Simulation summary

Formula  Space group  Case  Functional  Remark  Result
monoclinic Cd2BaRb2Se3S  Cm, no. 8  -  TPSSh  -  calculated VBM–CBM gap 2.2 eV
orthorhombic Al4GaAsSb4  Imm2, no. 44  (010) facet, 10.7-Å-thick slab  vdW-DF3-opt1  -  calculated min. direct gap 0.789 eV
β-molybdenum diboride  -  -  r²SCAN  -  mean density of states in a window of roughly ±0.4 eV centred on E_F 0.283 states/eV per atom
orthorhombic Sn4AuRb3  Pmmn, no. 59  (001) facet, 13.1-Å-thick slab  HSE  -  CBM depth below vacuum 2.9 eV
tetragonal La2AsSe  P4/mmm, no. 123  (110) facet, 6.1-Å-thick slab  GGA-PBEsol  -  mean density of states in a window of roughly ±0.2 eV centred on E_F 0.511 states/eV per atom
rhombohedral Ag3KRb2Sb2  R-3m, no. 166  Na-for-K substitution (Na_K), sublattice concentration 1/4  r²SCANh  -  calculated maximum gap around the Fermi energy 1.705 eV; calculated highest occupied to lowest unoccupied eigenvalue gap 1.705 eV
hexagonal InPd6Sb  P-6m2, no. 187  neutral antisite Sb on the Pd sublattice (Sb_Pd) (site 2 of 2), 24-atom cell, chemical potentials of the pure elements  rev-vdW-DF2  doubtful: it includes the strain energy of another functional's geometry  E_f 1.4 eV
orthorhombic ordered NbAs0.375P0.625  Cmm2, no. 35  neutral As vacancy (V_As) (site 1 of 2), 32-atom supercell  GGA-PBEsol  -  mean density of states in a window of roughly ±0.4 eV centred on E_F 0.381 states/eV per atom
tetragonal Bi3Ba7O2  I4/mmm, no. 139  Sn-for-Bi substitution (Sn_Bi) (9-fold site), sublattice concentration 1/6  HSE  doubtful: it includes the strain energy of another functional's geometry  substitution energy E_sub 0.4 eV
orthorhombic LuSBr  Pmmn, no. 59  P-for-S substitution (P_S), sublattice concentration 1/8  vdW-DF-C09  -  net μ_spin per cell 1 Bohr magnetons; maximum local spin moment 0.561 Bohr magnetons
LaFeSi2  Cmcm  (100) surface, 4.1 Å film  GGA-PBEsol  -  mean density of states in a window of roughly ±0.2 eV centred on E_F 0.912 states/eV per atom
monoclinic SnZn2Au8  C2/m, no. 12  (100) facet, 21.2-Å-thick slab  vdW-DF-cx  -  calculated VBM–CBM gap 0.0 eV
tetragonal Al4CuMo  P4/mmm, no. 123  Mn-for-Cu substitution (Mn_Cu), sublattice concentration 1/4  WC  -  mean density of states in a window of roughly ±0.4 eV centred on E_F 0.596 states/eV per atom; spin polarization around the Fermi energy -11.75 %; net μ_spin per cell 3.676 Bohr magnetons; maximum local spin moment 2.802 Bohr magnetons
hexagonal In2CoZr6  P-62m, no. 189  -  PET-OMat-S (machine-learned potential)  -  K_0 92 GPa
trigonal Al4In2As3Sb3  P3m1, no. 156  Bi-for-Sb substitution (Bi_Sb) (site 3 of 3), sublattice concentration 1/12  HSE  doubtful: it includes the strain energy of another functional's geometry  substitution energy E_sub 0.6 eV
tetragonal SRO  I4/mcm, no. 140  Al-for-Ru substitution (Al_Ru), x_Al = 12.5%  HSE  -  net μ_spin per cell 15 Bohr magnetons; maximum local spin moment 1.456 Bohr magnetons
tetragonal Rh2RuZr3  P4/mmm, no. 123  -  r²SCAN  -  mean density of states in a window of roughly ±0.4 eV centred on E_F 0.762 states/eV per atom
rhombohedral In4CdSb4S  R3m, no. 160  -  HSEsol  -  calculated min. direct gap 0.161 eV
ZrIrP  Pnma  B substituting for P, 1 in 8  GGA-PBEsol  -  mean density of states in a window of roughly ±0.4 eV centred on E_F 0.346 states/eV per atom
tetragonal Co2LaSiP  I4mm, no. 107  -  r²SCAN  -  E_f -0.9 eV/atom
orthorhombic GaIn2P3  Pmm2, no. 25  As-for-P substitution (As_P) (site 4 of 4), sublattice concentration 1/12  r²SCAN  -  substitution energy E_sub 0.1 eV
KLaSSe  R3m  (11-20) surface, 10.8 Å film  PET-MAD-S 1.6 (machine-learned potential)  -  γ_surf 0.7 J/m²
tetragonal AgPd5P  P4/mmm, no. 123  In-for-Ag substitution (In_Ag), sublattice concentration 1/4  r²SCAN  -  unit cell dimension a 3.930 angstrom; lattice parameter c 6.953 angstrom; average bond length at the dopant site (12 nearest neighbors) 2.833 angstrom; relative change in volume per atom 0.397 %
Mg2RhAu  P4/mmm  -  r²SCAN+D3(BJ)-ATM  -  E_f -0.6 eV/atom